Simulation summary

r2SCAN gives grain boundary diffusion of Ta along the Σ5 (310)[001] symmetric tilt grain boundary in fcc Cu (remark: this method missed its lab check) an E_m of the substitutional Ta–Cu vacancy pair along [001] of 1.35 eV, an E_m of the substitutional Ta–Cu vacancy pair along [1-30] of 1.60 eV, a diffusion barrier of the Ta interstitial or interstitialcy along [001] of 1.53 eV and a diffusion barrier of the Ta interstitial or interstitialcy along [1-30] of 1.83 eV.